| Formula | System | Theory | Remark | Core-level Mo 3d5/2 binding energy (from the Fermi level, calibrated to one measured line) [eV] | Core-level Mo 3d5/2 binding-energy shift (relative to the substrate's own line) [eV] |
|---|---|---|---|---|---|
| clean Mo(110) | surface Mo atom (bonded to H and 10 Mo, and to N of the adsorbate; 0.1 Å above the adsorbate-free surface's top heavy atom) beside the adsorbed product of the step NH3 → NH2* + H* (NH3 dissociates at a bond to H), coverage 0.89 per nm² | PBEsol ΔSCF on r²SCAN+rVV10 geometries | the product may have lower forms | 227.87 | -0.03 |